With DFT-r2SCAN, we obtain for NiTlO3 (space group Pnma) a largest site-resolved magnetic moment of 0.97 μB, a magnetisation μ0M of 0.22 T, an abs((N_↑ − N_↓)/(N_↑ + N_↓)) at EF of 100 % and an E(lowest non-FM order) − E(FM) of 15 meV per magnetic atom.
With r²SCAN+rVV10, we obtain for Mn2Te2Se (space group P-1) a largest site-resolved magnetic moment of 4.04 μB, a magnetisation μ0M of 0.00 T, an abs((N_↑ − N_↓)/(N_↑ + N_↓)) at EF of 0.00 % and an E(lowest non-FM order) − E(FM) of -9 meV per magnetic atom.